Computed values

| Formula | System | Functional | Remark | Mean H-O ICOHP for added H bonded to 1 O [eV] | ICOBI_avg (H–O) for added H with 1 H–O bonds |
|---|---|---|---|---|---|
| restructured clean m-ZrO$_{2}$(001) after adsorption of 5.6 HF molecules per nm² | 1.07 nm² supercell | r²SCAN+rVV10 | a rebuilt layer, which a real surface needn't reach; from a provisional projection | -9.19 | 0.75 |